[r2SCAN-L] Mg₅Zn(110) surface (space group P4/mmm, #123), t_film = 11.2 Å (remark: doubtful: it includes the strain energy of another functional's geometry): surface formation energy = 0.78 J/m2
[r2SCAN+D3(BJ)-ATM] Sr₃Al₂SnGe(100) surface (space group Imm2, #44), t_film = 8.7 Å: surface formation energy = 0.96 J/m2